DFT results

r2SCAN+rVV10 predicts that the reaction O-Ga(NMe2)2* + H2O → O-Ga(NMe2)(OH)* + HNMe2 (co-reactant's ligand exchange; following O-H* + Ga(NMe2)3 → O-Ga(NMe2)2* + HNMe2; the grafted Ga is bonded to one O and one OH of the surface) on hydroxylated α-cristobalite SiO2(101) (single silanols, 4.9 OH/nm²) (A_cell = 1.63 nm²) has a Ga-O distance at the transition state (a bond that the reaction forms) of 1.98 Å, a H-O distance at the transition state (a bond that the reaction forms) of 1.68 Å, a H-N distance at the transition state (a bond that the reaction forms) of 1.43 Å, a O-H distance at the transition state (a bond that the reaction breaks, shorter of two) of 1.00 Å, a O-H distance at the transition state (a bond that the reaction breaks, longer of two) of 1.13 Å and a Ga-N distance at the transition state (a bond that the reaction breaks) of 1.91 Å.